According to r2SCAN with hybrid band edges, the a-Ga0.6Pr0.4O0.91N0.39/gallium nitride insulator-semiconductor interface (remark: a learned potential made the glass; this method failed a lab check: barrier for electrons; 4f levels left out) has an electron barrier of 0.631 eV.

At the r2SCAN+rVV10 level, iridium(111) on yttrium disilicate (110) (remark: this method failed a lab check: a work of adhesion's change between two substrates) shows a work of separation of 1.12 J/m², a work of adhesion (at most twice the metal's surface energy) of 1.12 J/m² and a contact angle of 128 degrees.